When monoclinic P21/c Hf0.5Zr0.5O2 with 12.5% cation-site Er doping and 3.12% of O sites vacant for charge compensation (stress-free, one quasi-random Hf14Zr14Er4O62 cell) is calculated with r²SCAN, the tr(ε^S)/3 (static, relative) is 18.5, the smallest principal value of ε_r^S (static) is 15.9, the intermediate principal component of the static permittivity tensor (clamped) is 18.9 and the maximum principal value of the clamped static dielectric tensor (constant strain) is 20.5.
When SrTiO3 in the perovskite structure with 1 La and 1 Al substituting for Sr and Ti, respectively, per 4 f.u. (lowest arrangement found, (111) film at 0% biaxial strain, space group P1, pseudocubic axes a ≤ b ≤ c, single domain at 0 K and fixed strain) is calculated with r²SCAN+rVV10 with PBEsol's Born charges and ε∞ (remark: this method missed its lab check; a very soft mode makes the permittivity uncertain normal to the film; functionals disagree on how polar it is; for one orientation of the dopants; omits the quantum motion that keeps real SrTiO3 non-polar), the average static dielectric constant is 131, the out-of-plane ε(0) is 127, the a-axis static dielectric constant is 94.8, the static permittivity in the b direction is 239 and the static dielectric constant along c is 59.5.
When Ti-site co-substituted SrTiO3 perovskite (1 Ga + 1 Ta, 8-f.u. cell) (lowest arrangement found, stress-free, space group R3, pseudocubic axes a ≤ b ≤ c, single domain at 0 K and fixed strain) is calculated with r²SCAN+rVV10 with PBEsol's Born charges and ε∞ (remark: this method missed its lab check; functionals disagree over twofold along one direction; functionals disagree on whether it's polar; the cell is polar, so this may be a frozen ferroelectric's response; omits the quantum motion that keeps real SrTiO3 non-polar), the average static dielectric constant is 256, the a-axis static dielectric constant is 256, the static permittivity in the b direction is 256 and the static dielectric constant along c is 256.
When rutile TiO2 with 4 Si for Ti in 8 formula units (one quasi-random cell, stress-free, space group Cm, the ideal rutile cell's axes a ≤ b, single domain at 0 K and fixed strain) is calculated with DFT-LDA (remark: the same calculation in r2SCAN+rVV10 missed its lab check; the cell is polar, so this may be a frozen ferroelectric's response; undoped rutile TiO2 comes out much too soft), the average static dielectric constant is 31.7, the a-axis static dielectric constant is 32.0, the static permittivity in the b direction is 32.0 and the static dielectric constant along c is 31.0.